First-principles data

According to HISS, a (100)-oriented surface of SrIrNiSb2 (P4/nmm, tetragonal) (13.6 Å film) has an electronic DOS in a window of about ±0.2 eV centered on the Fermi energy of 0.448 states/eV per atom.
At the DFT (LDA) level, the (110) surface of CaAuAgIn (F-43m) (4.9 Å film) shows an electronic DOS in a window of about ±0.2 eV centered on the Fermi energy of 0.565 states/eV per atom.
At the DFT (r2SCAN) level, a (100) slab of Zr2ZnIn (about 11 Å thick ({110} on the underlying tetragonal axes), with Cd for the outermost In) shows an electronic DOS in a window of about ±0.2 eV centered on the Fermi energy of 1.087 states/eV per atom.
According to hybrid DFT (HSE06), WPd2 (Immm, orthorhombic) has an electronic DOS in a window of about ±0.2 eV centered on the Fermi energy of 0.427 states/eV per atom and a Fermi-surface average of vF of 6.515 10⁵ m/s.